DFT results

[RPBE] L10 iron palladium, (110) slab, 9.4 Å thick layer: magnetic moment = 1.70 μB/atom
[r2SCAN+rVV10] cubic LaB₆ (lanthanum hexaboride) [Pm-3m], (111) slab, 9.5 Å thick layer: density of states within about 0.2 eV of the Fermi level = 0.077 states/eV per atom